DFT results

1. the reaction Ta((CH3)3CN)(N(CH3)2)3(NH2)* → Ta((CH3)3CN)(N(CH3)2)2(NH2)* + N(CH3)2* on N-terminated ε-TaN(10-11): harmonic transition-state theory on rev-vdW-DF2 (remark: this method missed its lab check on barriers) log10 of the forward rate constant in s⁻¹ (200 °C) 5.4, log10 of the forward rate constant in s⁻¹ (300 °C) 6.5, log10 of the forward rate constant in s⁻¹ (400 °C) 7.3, log10 of the backward rate constant in s⁻¹ (300 °C, per site at unit coverages) -6.3
2. transfer of one iodine atom from adsorbed CH3I to the Mo/N-terminated β-Mo2N(001) surface to leave adsorbed CH3: harmonic transition-state theory on RPBE//rev-vdW-DF2 log10 of the forward rate constant in s⁻¹ (200 °C) 9.8, log10 of the forward rate constant in s⁻¹ (300 °C) 10.4, log10 of the forward rate constant in s⁻¹ (400 °C) 10.8, log10 of the backward rate constant in s⁻¹ (300 °C, per site at unit coverages) -3.6, log10 of the reaction probability per collision from the gas (300 °C) -1.6
3. the reaction SiI3CH3* → SiI2CH3* + I* on Si-terminated TaSi2(10-12): harmonic transition-state theory on optB88-vdW//rev-vdW-DF2 (remark: the same calculation in rev-vdW-DF2 missed its lab check on barriers) log10 of the forward rate constant in s⁻¹ (200 °C) 9.3, log10 of the forward rate constant in s⁻¹ (300 °C) 9.9, log10 of the forward rate constant in s⁻¹ (400 °C) 10.3, log10 of the reaction probability per collision from the gas (300 °C) -1.5
4. CHC(O)CF(O)O(ads) → CHC(O)CFO(ads) + O(ads) on the Cu(111) surface: harmonic transition-state theory on r²SCAN+rVV10//rev-vdW-DF2 (remark: the same calculation in rev-vdW-DF2 missed its lab check on barriers) log10 of the forward rate constant in s⁻¹ (200 °C) 9.3, log10 of the forward rate constant in s⁻¹ (300 °C) 10.0, log10 of the forward rate constant in s⁻¹ (400 °C) 10.5, log10 of the backward rate constant in s⁻¹ (300 °C, per site at unit coverages) 5.2